1. BeF6KY (P2_1/m), temp. 300 K: r²SCAN cutoff frequency for 50% of the phonon heat transport 69 cm-1
2. Gd3Ga5O12 (Ia-3d), at 300 K: r²SCAN cutoff frequency for 50% of the phonon heat transport 45 cm-1, cutoff frequency for 90% of the phonon heat transport 81 cm-1
3. aragonite-type CO3Sr, temp. 600 K: r²SCAN cutoff frequency for 90% of the phonon heat transport 273 cm-1
4. Al2Ca3O12Si3 garnet, temp. 600 K: r²SCAN cutoff frequency for 50% of the phonon heat transport 75 cm-1, cutoff frequency for 90% of the phonon heat transport 247 cm-1
5. CrHLaO5 (P2_1/c), temp. 300 K: r²SCAN cutoff frequency for 90% of the phonon heat transport 195 cm-1
6. Na2Ca3B5O8(SO4)2(OH)2Cl (C2/c), at 300 K: r²SCAN cutoff frequency for 90% of the phonon heat transport 431 cm-1
7. Sr2GaNbO6 (I4/m), at 300 K: r²SCAN cutoff frequency for 50% of the phonon heat transport 170 cm-1, cutoff frequency for 90% of the phonon heat transport 381 cm-1
8. BiIn2MnS6 (P2_1/m), temp. 300 K: r2SCAN+rVV10 cutoff frequency for 50% of the phonon heat transport 32 cm-1, cutoff frequency for 90% of the phonon heat transport 116 cm-1